Within r²SCAN, a Zn atom (neighbours O at 1.94, 1.99 and 2.01 Å; H at 1.68 Å; nearest metal Zn at 2.94 Å; 1.68 Å from the defect) at an O vacancy holding two H (charge +2; as one H on metal and a hydroxyl; the missing O was bonded to 2 In and 2 Zn; nearest metals Zn at 1.9 Å, In at 2.4 Å, Zn at 2.7 Å, In at 2.7 Å and Zn at 3.1 Å) in amorphous InZnO_x (In/Zn = 1/2) (remark: not checked against measurements; a learned potential made the glass; without the cell's charged background, about 0.2 eV higher per unit of positive charge; with the core hole its sign may differ) is found to have a Zn 1s binding energy shift without final-state effects, relative to the Zn average in the defect-free film of 0.72 eV and an initial-state ΔBE(Zn 1s) vs. the same atom without the defect of 0.61 eV.